formula & space group & theory & calculated excess of the least direct gap over the band gap, by the optimally tuned hybrid [eV] & tuned share of exact exchange at short range [%] & spread of the Wannier function that it's tuned on [Å²] \\
\hline
CaSiN$_{2}$ & P2$_{1}$2$_{1}$2$_{1}$, orthorhombic & an optimally tuned hybrid (PBE-based) & 0.14 & 24.9 & 1.61 \\